Simulation summary

HSE06 predicts that pyrophanite (MnTiO3) [R-3] has a heat of formation of -2.8 eV per atom. In experiments on it, the formation enthalpy is -1358.5 kJ/mol (298 K).

SevenNet-l3i5 (machine-learned potential) predicts that Sn$_{2}$La$_{6}$ON [Fm$\bar{3}$m, #225] has a heat of formation of -1.3 eV per atom.

HSE06 predicts that AlGa$_{3}$N$_{3}$As [R3m, #160] (remark: doubtful: it includes the strain energy of another functional's geometry) has a heat of formation of -0.4 eV per atom.

PBEsol predicts that CuTi$_{3}$ [Fm$\bar{3}$m, #225] has a heat of formation of 0.1 eV per atom.

r²SCAN+D3(BJ) predicts that SbAsS$_{3}$ [Pmn2$_{1}$, #31] has a heat of formation of -0.3 eV per atom.

PET-MAD-S 1.6 (machine-learned potential) gives Cd$_{3}$BeTeS$_{3}$ [R3m, #160] a heat of formation of -0.8 eV per atom.

HSE06 gives ScY$_{2}$MgP [P4/mmm, #123] a heat of formation of -0.6 eV per atom.

WC predicts that Na2Pt2P2SO7 [Cm] has a heat of formation of -1.5 eV per atom.

MACE-MPA-0 (machine-learned potential) gives CsTlTaSI5 [Imm2] (remark: doubtful: it relaxed to a cell whose proportions differ from the given one's by over 8%) a heat of formation of -0.9 eV per atom.

r²SCAN predicts that RhIrSr [Imma, #74] has a heat of formation of -0.3 eV per atom.

r²SCAN predicts that CoZn$_{2}$MnSe$_{4}$ [P$\bar{4}$2m, #111] (remark: doubtful: the cells may be in different spin or electronic states, so their differences needn't come from the stated change) has a heat of formation of -0.6 eV per atom.

r²SCAN gives FLaS2Sr [P4/nmm, no. 129] a heat of formation of -3.0 eV per atom.

r²SCAN+rVV10 gives L21 InCo$_{2}$Fe a heat of formation of 0.0 eV per atom.

OFR2 predicts that V$_{3}$Hf [Fm$\bar{3}$m, #225] has a heat of formation of 0.2 eV per atom.

r²SCAN predicts that Ti3GeO8 [Pmmm] has a heat of formation of -2.9 eV per atom.

r²SCAN+rVV10 gives SnI$_{2}$ [R$\bar{3}$m, #166] a heat of formation of -0.8 eV per atom. Experiment gives SnI2 (C2/m) a formation enthalpy of -34.4 kcal/mol (298 K).